We ran r2SCAN meta-GGA on an SnS-type monolayer of Ge2STe (Ge and S above, Ge and Te below) (relaxed from a polar start) (remark: not checked against measurements; another form is lower than the polar one) and found that its lattice constant along the armchair axis is 4.740 Å, its lattice constant along the zigzag axis is 3.861 Å, its thickness between its outer atomic planes is 2.64 Å, its polar displacement of the metals along the armchair axis is 0.628 Å and its electrostatic potential step (vacuum above minus below) is -0.058 V.